Computed values

| Compound | Space group | System | Theory | Remark | Result |
|---|---|---|---|---|---|
| TiCo2Sn | P4/mmm | (110) surface, 8.7 Å film | DFT-LDA | doubtful | magnetization M 0.00 μB per atom |
| ScNi$_{2}$P$_{2}$ | P$\bar{3}$m1 | Ta-for-Sc substitution (Ta$_\text{Sc}$), 1 in every 6 substituted | AM05 | doubtful: it includes the strain energy of another functional's geometry | substitutional energy 1.22 eV |
| chalcopyrite CdSiAs$_{2}$ | - | Ag-for-Si substitution (Ag$_\text{Si}$), 1 in every 8 substituted | MACE-MPA-0 (machine-learned potential) | - | substitutional energy 1.57 eV |
| LiCNS | Pnma | - | N12-SX | - | calculated lowest direct band-gap energy E$_{dir}$ 5.197 eV |
| CsLa2CuSe4 | Cmcm | neutral Cs vacancy, 32-atom cell, from the pure elements | r2SCAN meta-GGA | - | E$_{form}$ 3.46 eV |
| Nb3In | Pm-3n | - | BLYP | - | DOS within ~0.4 eV of E$_{F}$ 1.340 states/eV per atom |
| AgBO$_{2}$ | C2/c | (001) surface, 5.7-Å-thick slab | r²SCAN+rVV10 | doubtful: it includes the strain energy of another functional's geometry | surface energy per unit area 0.82 J m-2 |
| In$_{3}$GaTe$_{2}$Se$_{2}$ | R3m | neutral Se on the Te site (Se$_\text{Te}$) (site 1 of 2), 32-site supercell, all Δμ = 0 relative to the elemental phases | rVV10 | - | E$_{form}$ -0.45 eV |